First-principles data

crystal	space group	method	maximum over directions of the r2SCAN lattice thermal conductivity (LTC) at 300 K [W/(m K)]
lanthanum yttrium scandium oxide (LaY$_3$Sc$_4$O$_{12}$)	Pm	r²SCAN	3.14